Simulation summary

Formula  Symmetry  System  Theory  Remark  Result
Ge–Si bond-breaking step in the wet etching of SiGe (modeled by the GeH<sub>2</sub>(SiH<sub>3</sub>)-SiH<sub>3</sub> cluster) by aqueous HF with HCl  -  3 extra explicit H2O, [preassociated etchant] = 1 M, direct route, no adduct  B3LYP-D4/C-PCM  this method missed its lab check; ωB97M-V's barriers for Ge and SiGe are far above those from measured etch rates  rise in G at 25 °C evaluated between the same two points as the ωB97M-V barrier 171.4 kJ/mol
Si(100)-(2×1), with one H on each dimer atom  -  etch step (*Si)2(*SiH)SiH + HBr(g) → (*Si)2(*SiH)SiBr + H2(g) (HBr replacing H), 1.18 nm² cell  rev-vdW-DF2//r2SCAN+rVV10  r2SCAN+rVV10 missed its lab check on barriers  activation energy E<sub>a</sub>, referenced to the adsorbed state 1.06 eV; transition-state energy vs. reactants at infinite separation 0.88 eV; activation energy of the reverse reaction, measured from the adsorbed products 1.85 eV; overall barrier height with desorption, max(E<sub>j</sub> − E<sub>i</sub>) for state j after state i 1.06 eV
amorphous oxide of In and Zn in the atomic ratio 1:1  -  O atom (bonded to 2 In and 2 Zn; 2.84 Å from the defect) at interstitial H (charge -1; as H on metal; nearest metals In at 1.8 Å, Zn at 2.3 Å, Zn at 2.6 Å, Zn at 2.7 Å and In at 3.2 Å)  HSE06 on r2SCAN geometries  such values missed their lab check; a learned potential made the glass; usually not the lowest form at this charge  ¹⁷O C_Q -2.49 MHz
NH<sub>2</sub>-functionalized α-cristobalite SiO<sub>2</sub>(101) (4.9 groups nm⁻²)  -  reaction aniline → NHPh* + H* (by N-H scission, opening one of the surface's Si-O bonds), supercell area 1.63 nm², p<sub>gas</sub> = 10 Pa  transition-state theory on HSE06-D3(BJ)//r2SCAN+rVV10  r2SCAN+rVV10 missed its lab check on sticking probabilities; the slab has a lower form; the surface is metastable, as it has a lower form; with estimated vibrations  lg(k/s⁻¹) for the reaction starting from the adsorbed state, 250 °C -8.7
gas-phase dissociative electron attachment e⁻ + SiCl3(StBu) → SiCl2(StBu) + Cl⁻  -  -  B2GP-PLYP-D3(BJ)//ωB97X-D3(BJ)  not checked against measurements  thermochemical threshold E<sub>th</sub>(0 K) 1.03 eV
clean Si(001)-(2×1) surface  -  reaction SiH4(g) → SiH3* + H* (dissociative adsorption; SiH3 goes to the P atom and H to the Si atom) at the two atoms of one dimer (bare Si and bare P), 2.36 nm² supercell  r2SCAN+rVV10  -  d_Si-P (new bond, final state) 2.26 Å; d_H-Si (new bond, final state) 1.49 Å
β-silicon nitride  -  Si self-interstitial, charge +3, spin 1/2, about Cs symmetry, nucleus: Si with 4 N at 1.64 to 1.81 Å and 2 Si at 2.44 to 2.46 Å, part of the defect, 2.46 Å from the atom with the most spin  DD-PBE0 on HSE06 geometries  the isotropic part lacks core polarization  isotropic HFCC of ²⁹Si -3.53 MHz; ²⁹Si anisotropic hyperfine parameter b (with A∥ = a + 2b) 0.23 MHz
indium phosphide  F-43m  tensile axis ∥ [211], all other σ<sub>ij</sub> = 0  r2SCAN meta-GGA  -  volume strain ε<sub>V</sub> in tension at ε = 15% 7.5 %; volume strain ε<sub>V</sub> in tension at ε = 17.5% 9.0 %; volume strain ε<sub>V</sub> in tension at ε = 20% 10.7 %; volume strain ε<sub>V</sub> in tension at ε = 21.2% 11.6 %; volume strain ε<sub>V</sub> in tension at ε = 22.5% 13.0 %
slab of Si<sub>0.5</sub>Ge<sub>0.5</sub>(100)-(2×1) with one H at each end of every surface dimer  -  recoil ejection of GeH from the surface, kick 25° from the outward normal at a random open azimuth to the group GeH as a whole, which has 2 Ge-Ge and 1 Ge-Si bonds to the surface and whose Ge lies 1.45 Å below the highest atom, 1.22 nm² cell at 0 K, one trajectory after a recoil of 8.49 eV  r2SCAN molecular dynamics  -  upward displacement of the GeH after 12.76 fs 0.530 Å; upward displacement of the GeH after 25.32 fs 1.00 Å; upward displacement of the GeH after 42.85 fs 1.53 Å; upward displacement of the GeH after 62.13 fs 2.00 Å; upward displacement of the GeH after 87.62 fs 2.51 Å; upward displacement of the GeH after 119.79 fs 3.00 Å
wurtzite AlN co-doped with Zn (8.33% of cation sites) and Zr (8.33% of cation sites)  -  (0001) film, +2% biaxial strain, one Al<sub>40</sub>Zn<sub>4</sub>Zr<sub>4</sub>N<sub>48</sub> SQS, single-domain  r2SCAN meta-GGA  not checked against measurements  elastic stiffness C<sub>11</sub> 328 GPa; elastic stiffness C<sub>12</sub> 116 GPa; elastic stiffness C<sub>13</sub> 110 GPa; elastic stiffness C<sub>33</sub> 270 GPa; elastic stiffness C<sub>44</sub> 114 GPa
amorphous InGaZnO_x (In/Ga/Zn molar ratio 3/1/1)  -  O atom (bonded to 2 In, 1 Ga and 1 Zn; 3.97 Å from the defect) at interstitial H (charge -1; as a hydroxyl; nearest metals In at 2.6 Å, In at 2.6 Å, In at 3.2 Å, Ga at 3.3 Å and Zn at 3.7 Å)  r2SCAN meta-GGA  such values missed their lab check; a learned potential made the glass; metals trap two of the electrons, and in HSE06 such forms are almost never as stable as charge +1; the sign means little, as η is near 1  ¹⁷O C_Q -1.86 MHz; quadrupole asymmetry parameter η 0.98
clean (010) face of orthorhombic NiSi (Pnma, shortest axis b)  -  C atom (bonded to 3 H and N; one of 6 alike) of intact adsorbed SiH(NMe2)3, surface coverage 0.89 nm⁻²  r2SCAN ΔSCF on r2SCAN+rVV10 geometries  its lab check passed, but had no case like this; the thin slab distorts; the surface is metastable, as it has a lower form; at best metastable, as a reacted form is lower; the hole is probably overscreened in this small cell; a charge-transfer final state, so the main line may lie higher  C 1s binding energy (referenced to the Fermi level, calibrated to one measured line) 286.69 eV
the reactant complex of the gas-phase insertion SiH(CH3)3 + SiHCl → CH3Si(CH3)2SiH2Cl  -  singlet  PW6B95-D3(BJ)//ωB97X-D3(BJ)  not checked against measurements  enthalpy minus the summed enthalpies of the isolated reactants, all at 298 K -49.1 kJ/mol
Σ5 (430)/(100)[001] asymmetric tilt grain boundary in fluorite CoSi2  -  -  r2SCAN + Landauer transport  this method missed its lab check on pure metals' clean boundaries  RA of the spin-up channel alone 4.65 fΩ m²; spin-down specific resistance 5.37 fΩ m²
I/Al(110) with 1.1 I atoms nm⁻² adsorbed on the originally clean surface  -  reaction I(g) → I(surface), 0.90 nm² supercell  r2SCAN+rVV10  this method missed its lab check  cumulative average reaction energy up to this coverage, starting from zero -2.79 eV
YAgPb  P-62m  cell and coordinates from the r²SCAN meta-GGA  HSE06 + Boltzmann transport with a constant relaxation time  the same calculation in r2SCAN missed its lab check on Hall coefficients for a constant mean free path; so anisotropic that a polycrystal's value can lie far from the mean  weak-field ordinary Hall coefficient at 295 K with the magnetic field along the a axis -64.7 ×10⁻¹⁰ m³/C; low-field ordinary Hall coeff. (295 K, B ∥ c, n-type negative) 229 ×10⁻¹⁰ m³/C; direction-averaged initial slope dρ_H/dB of the ordinary Hall resistivity at 295 K (negative if electron-like) 33.1 ×10⁻¹⁰ m³/C